r2SCAN+rVV10 gives monoclinic Ge2 K2 O7 Si1 in P2_1 a net moment of 0.00 μB/atom.
r2SCAN+rVV10 predicts that cubic Ga2 Os3 Sb5 in I-43m has a net moment of 0.00 μB/atom.
r²SCAN predicts that trigonal F5 Na1 O1 Y2 in P3m1 has a net moment of 0.00 μB/atom.
r2SCAN+rVV10 gives tetragonal Bi2 K2 Pt4 Sn3 Te2 Zr5 in I-4m2 a net moment of 0.00 μB/atom.